Calculated properties

reaction Ti(N(CH3)2)2(HCl)NCl* → Ti(N(CH3)2)2NCl* + HCl* on N/Ti-terminated TiN(100) by harmonic transition-state theory on optB88-vdW//rev-vdW-DF2 (remark: the same calculation in rev-vdW-DF2 missed its lab check on barriers; the barrier may be far too high, as the path may not begin at the reactant's lowest pose; a reactant or product has no intact minimum) => log10 k<sub>f</sub>(200 °C) in s⁻¹ 5.5, log10 k<sub>f</sub>(300 °C) in s⁻¹ 7.0, log10 k<sub>f</sub>(400 °C) in s⁻¹ 8.0
BuNH2 adsorbed on Si0.5Ge0.5(100)-(2×1), with one H on each dimer atom, non-dissociative adsorption, θ = 0.82 nm⁻² by HSE06-D3//r2SCAN+rVV10 (remark: not checked against measurements; one random arrangement of the alloy) => adsorption energy, defined as E(adsorbate/surface) − E(surface) − E(free adsorbate) -0.45 eV
AlN with 16.7% cation-site Gd doping in the layered-hexagonal (h-BN-type) phase, layers held planar, in-plane cell vectors of the wurtzite phase's (0001) plane scaled by +1% biaxial strain, one special quasi-random Al<sub>40</sub>Gd<sub>8</sub>N<sub>48</sub> cell by r2SCAN+rVV10 (remark: not checked against measurements) => lattice parameter a 3.260 angstrom, c-axis lattice parameter 4.682 angstrom
gas-phase reaction Si(CH3)3(N(CH3)2) → SiH(CH3)3 + CH3NCH2 by CCSD(T)//PBE0-D3(BJ) (remark: not checked against measurements) => reaction enthalpy at 298 K 144.8 kJ mol⁻¹